According to r2SCAN+rVV10, the monoclinic HgZn2Se3(33-1) surface (space group Cc) has a surface formation energy of 0.46 J m⁻².
At the the study of a defect (r2SCAN, against HSE06's band edges) level, Co replacing Ti (Co_Ti) in triclinic Ti2ON2 (space group P1) shows a ΔEf of the defect at midgap under optimal growth conditions for its formation of 1.82 eV.
According to r2SCAN meta-GGA, monoclinic Ti4TaMo (space group C2/m) has a shear modulus G of 53 GPa and a Young's modulus of 142 GPa.
At the HSE06 hybrid DFT level, monoclinic Y2ZrO5 (space group C2/c) shows a theoretical smallest valence-to-conduction band separation at the same k-point of 4.88 eV.
According to r2SCAN meta-GGA, orthorhombic Ba3Bi2O (space group Pbam) (spin-unpolarized) has a ΔHf of -1.66 eV atom⁻¹.
According to r2SCAN+rVV10, orthorhombic Ti3SiN (space group Cmcm) has a calculated density of 4.77 g/cm^3, a decomposition energy ΔEd (compound minus competing phases) of -39 meV/atom, a crystal binding energy relative to isolated atoms of 6.20 eV atom⁻¹ and an electronic density of states at the Fermi level N(EF) of 0.46 per eV per atom.
According to r2SCAN meta-GGA, the monoclinic Fe5Sn(11-2) surface (space group C2/m) has a vacuum work function of 4.57 eV.
According to r2SCAN+rVV10, orthorhombic Re2Rh (space group Cmcm) has a decomposition energy ΔEd (compound minus competing phases) of 56 meV/atom, a crystal binding energy relative to isolated atoms of 7.40 eV atom⁻¹ and an electronic density of states at the Fermi level N(EF) of 0.65 per eV per atom.
At the r2SCAN, against HSE06's band edges level, Rh replacing Si (Rh_Si) in monoclinic Cu2SiS3 shows a donor energy level below the bottom of the conduction band of 1.64 eV, an acceptor ionisation energy (EA − EV) of 1.30 eV, an ionization energy of the deepest defect level, measured from the nearer band edge of 1.15 eV, a photon energy ħω_max at the maximum of the defect emission band of 1.21 eV and a classical carrier capture barrier ΔEb of 4.03 eV.
At the r2SCAN+rVV10 level, the orthorhombic S8O(110) surface (space group Pca21) shows a surface formation energy of 0.14 J m⁻².
According to HSE06, of the electrons alone, at long wavelengths, orthorhombic Ca3Cu12MgSn16O48 (space group Fmm2) has a RI of 2.053 and an optical anisotropy Δn of 0.001.
At the HSE06 hybrid DFT level, orthorhombic Zn2AlO2N (space group Cmc21) shows a mean atomic volume of 11.3 Å3/atom.
According to r2SCAN meta-GGA, TbRh3In2 (space group P-3m1) (remark: 4f moments left out) has a net magnetization of 0.00 Bohr magnetons per atom.
According to r2SCAN meta-GGA, rhombohedral Ta2V3Ru (space group R-3m) has a calculated density of 11.37 g/cm^3, a decomposition energy ΔEd (compound minus competing phases) of -37 meV/atom, a crystal binding energy relative to isolated atoms of 6.32 eV atom⁻¹ and an electronic density of states at the Fermi level N(EF) of 0.68 per eV per atom.
According to r2SCAN meta-GGA, the tetragonal Hf3TaRu4(103) surface (space group P4/mmm) has a surface formation energy of 2.51 J m⁻².
According to r2SCAN+rVV10, Bi7TiSb24Se48 (space group Cm) (remark: the magnetic order is undecided) has a net magnetization of 0.01 Bohr magnetons per atom.